Calculated properties

Si substituting for Ni at the metastable form of the coincidence interface of Si-terminated NiSi2(111) with N-terminated TiN(111), single antisite per 0.88 nm², domain-matched 7:12 in surface cells, rotated 10.9°, residual strain of -2.8% and -2.8% in the TiN / PBEsol (remark: not checked against measurements; an idealized interface, with no sites tried inside the TiN; the clean interface may be only metastable) / segregation energy at the most stable site, relative to a substitutional site in bulk NiSi2 (negative = favorable segregation) -2.25 eV
Y4PtGa12 (space group No. 229), at the r2SCAN equilibrium geometry / LAK / ⟨vF⟩ 7.10 ×10⁵ m/s
CsCl-type NiAl(110) / about 10 Å of melt-quenched Ta3SiN2 / CsCl-type NiAl(110) junction, lowest-energy structure of 3 small-cell samples, stack written from bottom to top, close-packed directions parallel / r²SCAN (remark: this method missed its lab check; a learned potential made the glass) / rigid W_sep at the weakest rigid cut 3.57 J m-2 / work of separation with relaxation, at the weakest rigid cut 2.81 J m-2 / rigid work of separation (between the lower NiAl and the Ta3SiN2) 3.69 J/m² / rigid work of separation (between the Ta3SiN2 and the upper NiAl) 3.93 J/m²
gas-phase dissociative electron attachment e⁻ + B(NMe2)2 → B(NMe2) + NMe2⁻ / B2GP-PLYP-D3(BJ)//ωB97X-D3(BJ) (remark: not checked against measurements) / minimum energy thermochemically required for the reaction at 0 K 2.87 eV
CH3C(O)NCH* + O* -> CH3C(O)NC* + OH* on Ru (10-15) / rev-vdW-DF2 / dTS(C-H), breaking bond 1.85 Å / transition-state H–O distance for the bond being formed 1.03 Å / ν‡ (magnitude of the imaginary frequency, fixed slab) 54 cm^-1 / Bader charge on the adsorbate in the transition state (net) -1.33 e / ZPE(TS) − ZPE(reactant state) -0.06 eV
amorphous TiO2 with 4.1 OH/nm², reaction O-[C6H11]* + HfCl4 → O-HfCl3* + [C6H11]Cl at a full inhibitor layer of 3-hexyne (bound by hexyne + H* → C6H11*; 2.7 per nm²), less one molecule per cell,, supercell area 1.46 nm², p_gas = 10 Pa / transition-state theory on r²SCAN+rVV10 (remark: not checked against measurements; from a constrained structure, not a true saddle; one patch of a glass that a learned potential made; with estimated vibrations) / log₁₀ of the Arrhenius prefactor for the surface reaction starting from the adsorbed state, in s⁻¹, at 250 °C 13.1 / log10 of the forward rate constant from the adsorbed state (s⁻¹) at 250 °C -7.8
wurtzite ZnO:Ga with 4.17% cation-site substitution and 2.08% of cation sites vacant for charge compensation, 0 GPa, Zn45Ga2O48 quasirandom supercell, single configuration / HSE06 (remark: this method missed its lab check) / computed band gap (counting any defect levels) 2.36 eV
gas-phase dissociative ionization e⁻ + BH3(NHMe2) → BH3 + HNMe2⁺ + 2 e⁻ / r²SCAN-D4//ωB97X-D3(BJ) (remark: not checked against measurements) / minimum energy thermochemically required for the reaction at 0 K 9.51 eV
model Cu native oxide (Cu2O(100), [μ-OH] = 5.6 nm⁻²) vs. a-SiO2 ([OH] = 4.1 nm⁻²), initial uptake of tricarbonyl(trimethylenemethane)ruthenium after the inhibitor acetylacetone (enol) (100 Pa; a layer with a one-molecule gap in each cell wherever it stays), 10 Pa precursor partial pressure / transition-state theory on rev-vdW-DF2//r²SCAN+rVV10 (no better than guessing on published processes) (remark: this method missed its lab check on sticking probabilities; first steps on ideal surfaces, not a film's selectivity; one patch of a glass that a learned potential made; the limits are for a further step that takes 1 s or no time; the reference surface relaxed to a lower form; the slab has a lower form; this approach missed its lab check on selectivity; uptake on oxidised Cu is rough) / lower bound on log10 of the oxidized Cu:SiO2 uptake-rate ratio at 150 °C -12.5 / lower bound on log10 of the oxidized Cu:SiO2 uptake-rate ratio at 250 °C -11.0 / lower bound on log10 of the oxidized Cu:SiO2 uptake-rate ratio at 350 °C -9.1 / log10 of the oxidized-Cu/SiO2 uptake rate ratio, upper limit, at 150 °C -7.3 / log10 of the oxidized-Cu/SiO2 uptake rate ratio, upper limit, at 250 °C -3.6 / log10 of the oxidized-Cu/SiO2 uptake rate ratio, upper limit, at 350 °C -0.8
β-Si3N4, nitrogen–silicon divacancy (V_N–V_Si), net charge -1, on 3-fold N (N–Si distance 1.73 Å) and 3-fold N (N–Si distances 1.73 to 1.74 Å) sites / r²SCAN (remark: such values missed their lab check) / initial-state chemical shift of the nitrogen 1s binding energy, referenced to the perfect lattice, for the atom with the higher value of 2 distinct kinds lying 4.0 Å from the centre of the defect -0.48 eV / N 1s binding energy shift relative to defect-free bulk in the initial-state approximation (single atom 4.3 Å from the defect centre) -0.73 eV / N 1s binding energy shift relative to defect-free bulk in the initial-state approximation (single atom 5.0 Å from the defect centre) -0.78 eV / N 1s binding energy shift relative to defect-free bulk in the initial-state approximation (single atom 5.2 Å from the defect centre) -0.72 eV
ZrB12 (space group Fm-3m), r2SCAN structure / HSE06 + Boltzmann transport with a constant mean free path (remark: the same calculation in r2SCAN missed its lab check) / normal Hall coefficient at 295 K (low field, negative for n-type conduction) -2.30 ×10⁻¹⁰ m³/C
zincite (ZnO), oxygen–zinc divacancy (V_O–V_Zn), global-minimum configuration found for each charge state / DD-r²SCAN (remark: not checked against measurements) / lowest principal value of the defect elastic dipole, q = +2, Fermi energy at the valence-band maximum (expansion positive) 12.3 eV / second-largest principal value of the elastic dipole tensor Pij at q = +2 with the Fermi level at the valence band edge (positive sign for expansion) 16.3 eV / largest principal value of the elastic dipole tensor in charge state +2 with the Fermi level at the VBM (positive for lattice expansion) 17.2 eV
gas-phase reaction TiH(OtBu)3 → Ti(OtBu)2 + tBuOH / transition-state theory on PBE0-D3(BJ) (remark: not checked against measurements; the saddle lies below the separated products; the products need a change of spin) / base-10 logarithm of the high-pressure limiting rate constant (in s⁻¹) at 200 °C -12.2 / base-10 logarithm of the high-pressure limiting rate constant (in s⁻¹) at 300 °C -7.5 / base-10 logarithm of the high-pressure limiting rate constant (in s⁻¹) at 400 °C -4.2
added Ni atom in a-SiCN:H (H content 39 at.%), q = -1, average of the lowest-energy sites of the cells / r²SCAN (remark: the glass is a bond-switching model) / net Bader charge of Ni 0.11 e / total spin moment M_tot 1 μB
Σ19 [-111] symmetric tilt boundary on (532) planes in face-centered cubic Rh / PBEsol (remark: the same calculation in r2SCAN missed its lab check) / specific grain boundary energy 1.546 J m-2
metal-insulator-metal structure with Ru(0001) electrodes and an amorphous HfO2 dielectric, Hf atom (bonded to 5 O at 2.03 to 2.15 Å and 3 Ru at 3.05 to 3.57 Å; 2.8 Å into the amorphous HfO2 from the electrode's outer plane) in a stack / r²SCAN ΔSCF (remark: atoms' shifts narrowly missed their lab check; one small model of the interface; the stack has a lower, rebuilt form; a final state screened by an electron from the metal, up to 1 eV under the poorly screened one; the oxide's binding energies are probably too high) / EB^F(Hf 4f, solid) − EB^V(Hf 4f, HfF4 gas) -9.17 eV
amorphous In-Ga-Zn oxide (In:Ga:Zn = 2:1:3), O atom (bonded to 1 In, 1 Ga and 2 Zn; 2.83 Å from the defect) at an O vacancy (charge 0; the missing O was bonded to 1 In, 2 Ga and 1 Zn; nearest metals Ga at 1.5 Å, In at 1.9 Å, Zn at 2.0 Å, Ga at 2.4 Å and In at 3.2 Å) / HSE06 on r²SCAN geometries (remark: such values missed their lab check; a learned potential made the glass) / C_Q(¹⁷O) 2.09 MHz
the reaction BH3* → BH2* + H* on Co(0001) / RPBE//rev-vdW-DF2 (remark: not checked against measurements) / ΔE_rxn (species adsorbed separately) 0.02 eV
α-cristobalite SiO2(101) with 4.9 NH2 per nm², reaction N-H* + AlCl3 → N-AlCl2* + HCl (first ligand exchange), 1.63 nm² cell / RPBE//r²SCAN+rVV10 (remark: r2SCAN+rVV10 missed its lab check on barriers; a higher saddle may lie on the way; the surface is metastable, as it has a lower form) / Ea (relative to the adsorbed state) 1.34 eV / apparent activation energy (TS relative to the separated reactants) -0.11 eV / activation energy of the reverse reaction starting from the adsorbed products 0.17 eV / effective energy barrier including the desorption step (largest climb from any state to any later state) 1.34 eV
an O vacancy near the interface of monoclinic ZrO2(001) on amorphous SiO2, 4.9 Å into the amorphous SiO2 from interface 1, at a site bonded to 2 Si / HSE06 (remark: one site in one model) / total spin moment in charge state +2 0.00 μB / closest Si–Si distance across the vacancy at charge +2 4.37 Å
pair of neutral H atoms in vacuum, energies in the center-of-mass system, collision at zero impact parameter, lowest state found / scalar-relativistic CCSD(T) (remark: not checked against measurements) / r_min(E = 1 eV) 0.3914 Å / r_min(E = 3 eV) 0.3583 Å / r_min(E = 10 eV) 0.2853 Å / r_min(E = 30 eV) 0.1921 Å / r_min(E = 100 eV) 0.0964 Å
bare W(110), reaction Ru(EtCp)(NC4H4) → C11H12NRu* + H* (by C-H scission; Ru(EtCp)(NC4H4) = (ethylcyclopentadienyl)(pyrrolyl)ruthenium), 1.13 nm² cell / rev-vdW-DF2//r²SCAN+rVV10 (remark: r2SCAN+rVV10 missed its lab check on barriers; crowded by its periodic images; the adsorbed molecule has a nearly broken bond) / activation energy Ea referenced to the adsorbed state 1.32 eV
amorphous InGaZnO4 quenched at 270 K/ps, O atom (bonded to 2 In, 1 Ga and 1 Zn; 2.85 Å from the defect) at an O vacancy (charge +2; the missing O was bonded to 2 In and 1 Ga; nearest metals Ga at 1.9 Å, In at 2.4 Å, In at 2.6 Å, Ga at 3.5 Å and Ga at 3.5 Å) / HSE06 on r²SCAN geometries (remark: such values missed their lab check; a learned potential made the glass) / C_Q(¹⁷O) 4.00 MHz
amorphous phase of In-Ga-Zn-O with 5:1:6 cation stoichiometry, Zn atom (neighbours O at 1.92, 2.00, 2.08 and 2.20 Å; H at 1.87 Å; nearest metal Zn at 2.60 Å; 1.87 Å from the defect) at an O vacancy holding one H (charge 0; as H on metal; the missing O was bonded to 2 In and 2 Zn; nearest metals Zn at 1.9 Å, Zn at 2.1 Å, In at 2.1 Å, In at 2.3 Å and In at 3.7 Å) / LAK on r²SCAN geometries (remark: a learned potential made the glass; this form is never the stable one in HSE06) / s-channel spin population in the atom's projector augmented-wave sphere 0.005 electrons / p-orbital spin population in the atom's PAW sphere 0.009 electrons / d-projected spin population within the atomic PAW sphere 0.019 electrons